Computed values

Cu2Na2PRb2Sb in Pm / DFT-PBEsol / V/N 26 Å^3/atom
Al3La2Pt4Sc in C222, Ge-for-Al substitution (4-fold site), 1/9 substitution / DFT-PBEsol / cell parameter a 6.069 angstrom / cell length b 6.079 angstrom / cell parameter along the c axis 10.69 angstrom / mean distance between the dopant and its 4 nearest neighbours 2.679 angstrom / relative change in volume per atom -0.299 %
Cl10CsRb3Tl2 in Pmm2 / DFT-HSE06 / calculated Eg 3.5 eV
Fr3Lu2S6Y in C2/m / HISS / calculated Eg 3.4 eV
CGe6Si in P1, neutral missing Ge atom (site 6 of 6), supercell of 32 atoms / DFT-HSE06 / DOS near EF (about ±0.4 eV) 0.177 states/eV per atom
CGe4Si5 in Cm, (010) slab, 7.5 Å thin film / DFT-PBEsol / E_vac − EF 4.5 eV
Ir in P63/mmc, (0001) surface, 4.4 Å film / optPBE-vdW / DOS near EF (about ±0.2 eV) 1.537 states/eV per atom
beta-potassium silanide in Pnma, neutral missing Si atom, supercell of 40 atoms / PBE0 / calculated widest band gap in the vicinity of the Fermi level 3.086 eV / calculated energy gap between occupied and unoccupied states 3.086 eV
BrCs2N3 in P4/mbm, neutral missing N atom (2-fold site), supercell of 24 atoms / DFT-HSE06 / calculated widest band gap in the vicinity of the Fermi level 3.760 eV / calculated energy gap between occupied and unoccupied states 1.372 eV / total magnetic moment per cell 1 μB / maximum local spin moment 0.184 μB
B2O6PbZr in R-3, neutral missing B atom, supercell size: 30 atoms, reference: pure elements / DFT-PBEsol / E_form 9.6 eV
ZrV3C4 in R-3m, neutral C vacancy (next to 3 V and 3 Zr), 32-atom cell / DFT-PBEsol / DOS near EF (about ±0.4 eV) 0.489 states/eV per atom
SrTl2SnCl6 in R3, neutral Sr-on-Tl antisite (site 2 of 2), 30-atom cell / DFT-r2SCAN / total magnetic moment per cell 1 μB / maximum local spin moment 0.305 μB
AgCu9 in C2/m, (100) slab, 12.1 Å thin film / DFT-HSE06 / calculated Eg 0.0 eV
AsIn4N2P in P1 / DFT-r2SCAN / DOS near EF (about ±0.4 eV) 0.121 states/eV per atom
BaGe3Sr in C2/c / rev-vdW-DF2 / DOS near EF (about ±0.4 eV) 0.481 states/eV per atom
Cs2MoOCl5 in I4mm, (100) surface, 14.3 Å film / HSE12s / E_vac − E_VBM 7.1 eV
Ca4Ir in Pm-3m, neutral missing Ir atom, 40-atom supercell, Ca-rich conditions / PET-OMAD-S (machine-learned potential) / E_form -0.5 eV
TaTiCo6 in Pmm2 / DFT-PBEsol / calculated Eg 0.0 eV
Co5GeSi4 in P4/m, (110) slab, 9.1 Å thin film / DFT-HSE06 (remark: doubtful: it includes the strain energy of another functional's geometry) / surface energy 1.2 J/m²
HfZnZr4 in P4/mmm, (110) slab, 4.4 Å thin film / optB88-vdW / E_vac − EF 4.2 eV
Pt3Al in P4/mbm, Sn substituting for Pt (site 3 of 3), 1 in 24 / HSE12s / DOS near EF (about ±0.4 eV) 0.333 states/eV per atom
MoTe4W in Pmn21 / DFT (LDA) (remark: doubtful: it includes the strain energy of another functional's geometry) / formation energy from the elements -0.2 eV per atom
barium orthogermanate (Ba2GeO4) in I4/mmm, (001) slab, 12.9 Å thin film / DFT-r2SCAN / surface energy 0.4 J/m²
In2TeS, sheet / DFT-r2SCAN / cell parameter a 4.126 angstrom / distance between the outermost atomic planes 5.295 angstrom